Computed values

When ordered Pb2CdSe1.5S1.5 (space group C2) is calculated with HISS (remark: doubtful: it includes the strain energy of another functional's geometry), the E_mix (ref. Pb2CdS3 and Pb2CdSe3, both Immm) is 6.608 meV atom⁻¹.